α-cristobalite SiO$_2$(101) slab with single (Q3) silanols at a coverage of 4.9 nm⁻², N atom (in C9H22N3, which has no bond to the surface; bonded to H and 2 C; donating an H bond to O) of reacted N,N'-diisopropyl-N'',N''-dimethylguanidine (turned into C9H22N3 (with H from the slab, with no bond to the surface)), 0.61 nm⁻² coverage / HSE06 ΔSCF on r²SCAN+rVV10 geometries (remark: its lab check passed, but had no case like this; other products may be lower) / N 1s core-electron binding energy (CEBE) from the adsorbate-free substrate's vacuum level on a scale anchored to one measured line 405.27 eV
β-Si3N4(0001) with 6.0 NH2 and 6.0 NH per nm², surface N atom (bonded to H and Si, and to Hf of the adsorbate; accepting an H bond from N; 0.1 Å above the adsorbate-free surface's top heavy atom) beside the adsorbed product of the step N-Hf(NEtMe)3* + N2H4 → N-Hf(NEtMe)2(NHNH2)* + HNEtMe (earlier: Hf(NEtMe)4 binds at N-H and loses NEtMe as HNEtMe), coverage 0.67 per nm² / PBEsol ΔSCF on r²SCAN+rVV10 geometries (remark: its lab check passed, but had no case like this; the product may have lower forms) / N 1s core-electron binding energy (CEBE) from the adsorbate-free substrate's vacuum level on a scale anchored to one measured line 400.46 eV / E$_B$(N 1s) − E$_B$(substrate N 1s) -0.10 eV